Computed values

ZrCl$_{4}$/NH-terminated TiN(111), NH filling the next N layer, coverage 1.08 per nm², intact
functional: vdW-DF2
remark: an idealized termination
shortest bond from adsorbate Zr to surface N: 2.40 Å